First-principles data

La3ScO6 (space group Amm2), (010) surface, 9.3 Å film by r²SCAN+D3(BJ) → ionization energy 4.81 eV